DFT results

Crystal & Space group & Functional & Remark & Hole mass (harmonic mean over directions) [m_e] \\
\hline
Al3P2As & Imm2 & rVV10 & - & 0.358 \\
InSb$_{3}$STe$_{5}$ & Cm & r2SCAN-L & doubtful & 0.383 \\
PtCuPS$_{2}$ & Cmc2$_{1}$ & HISS & - & 0.451 \\
Ba$_{2}$SCl$_{2}$ & P$\bar{3}$m1 & optB88-vdW & doubtful & 2.952 \\